Computed values

Crystal, System, Method, Remark, EA_ad [eV]
gaseous BCl2(OiPr), name: dichloro(isopropoxy)borane, ωB97M-V//ωB97X-D3(BJ), not checked against measurements; the ion is at best metastable; a dipole-bound anion wouldn't show in this basis, -0.39